compound & symmetry & system & functional & remark & result \\
\hline
(10-10)-oriented Bi₃CaO₆ surface & R-3, no. 148 & Bi termination above BiO, O, a half layer of O, a half layer of O and O & r2SCAN & - & mean of the two principal surface stresses (tension positive) -0.1 N/m \\
Mg2Mo3O8 & P63mc & O vacancy, site 6c at 0.49 0.51 0.58 & HSE06 & - & (2+/+) charge transition level above the VBM 1.51 eV; (2+/+) charge transition level below the CBM 1.47 eV; (+/0) charge transition level above the VBM 1.66 eV; (+/0) charge transition level below the CBM 1.32 eV; (0/−) charge transition level above the VBM 2.76 eV; (0/−) charge transition level below the CBM 0.22 eV \\
alpha-quartz SiO2 & P3221 & S on O's site next to interstitial H & HSE06 & the host may rearrange around S_O–H_i(+2) & binding energy of the complex for (S_O-Hᵢ)²⁺ from S_O⁺ + Hᵢ⁺ (energy cost of separating the pair) -1.03 eV \\
(1 1 0)-oriented inverse perovskite InSc₃N surface & - & ScInN termination above 2 Sc and, on the other side, 2 Sc termination above ScInN & r2SCAN & - & average surface energy 1.96 J/m2; mean surface stress (f_xx + f_yy)/2 (tension positive) 1.2 N/m \\
ZnInAlO4 & Cmcm & F on O's site, site 8f at 0 0.24 0.52, in the growth that favours it most & r2SCAN with HSE06 band edges & - & energy of formation for net charge +1 with the electron chemical potential at the VBM -2.25 eV; energy of formation for net charge 0 with the electron chemical potential at the VBM 1.05 eV \\
Ti4Ir2O & Fd-3m & (111) surface, ending in Ti3O over Ir and, on the other side, ending in Ir over 3 Ti & r2SCAN & - & average surface energy 2.30 J/m2; mean surface stress (f_xx + f_yy)/2 (tension positive) 2.5 N/m \\
sphalerite zinc(II) selenide & - & hydrogen interstitial next to the hydrogen interstitial & HSE06 & - & binding energy of the complex for E_F at the VBM (energy cost of separating the pair) -0.40 eV; binding energy of the complex for E_F at midgap (energy cost of separating the pair) 1.67 eV; binding energy of the complex for E_F at the CBM (energy cost of separating the pair) 1.28 eV; binding energy of the complex for neutral defects (energy cost of separating the pair) 3.71 eV \\
tetragonal hafnium dioxide & - & lithium interstitial, in the growth that favours it most & r2SCAN with HSE06 band edges & further charges may be stable & energy of formation for net charge +1 with the electron chemical potential at the VBM -3.12 eV \\